Computed values

When ScPdAs (scandium palladium arsenide) (space group P63mc) is calculated with r2SCAN, the ΔEf is -1.1 eV atom⁻¹.
We ran r2SCAN+U on Li3PuCl7 (lithium plutonium chloride) (space group Cm) and found that its local magnetic moment on Pu is 3.87 Bohr magnetons.
We ran r2SCAN+rVV10 on H1 Si1 (space group P-3m1) and found that its shear modulus μ is 19.9 GPa, its Young's modulus is 47.3 GPa, its ν is 0.19, its ρ is 1.49 g cm⁻³, its inverse volume compressibility is 11.8 GPa and its universal anisotropy index A^U is 7.7.
We ran r2SCAN on Ca(BF4)2 (calcium tetrafluoroborate) (space group C2/m) and found that its calculated lowest direct bandgap is 8.87 eV.
When C12H11N5O2S (space group Pc) is calculated with r2SCAN+rVV10 shifted to the HSE06 gap, the calculated absorption onset energy minus bandgap is 0.09 eV, the direct absorption edge (α = 10 μm⁻¹) is 2.77 eV, the α at 589 nm (direct transitions only) is 0.00 per μm and the photovoltaic efficiency limit of a 0.5 μm film from direct optical transitions is 9.7 %.
We ran r2SCAN+U+rVV10 on As1 Cl6 Cu1 Rb1 (space group C2) and found that its local magnetic moment on Cu is 0.63 Bohr magnetons.
We ran r2SCAN on Ti3Rh2Au3 intermetallic (space group P-62m) and found that its plasma energy ħω_p is 2.76 eV, its square root of the mean-square Fermi velocity is 2.58 ×10⁵ m/s, its product of electrical resistivity ρ and carrier mean free path λ is 17.8 ×10⁻¹⁶ Ω m², its ħω_p,min is 2.66 eV, its largest principal value of ωp is 2.95 eV and its ρ0λ along the best axis is 17.7 ×10⁻¹⁶ Ω m².
When C18H14ClNO4 (space group P-1) is calculated with r2SCAN+rVV10, the hole effective mass along the a axis is 1.1 m_0.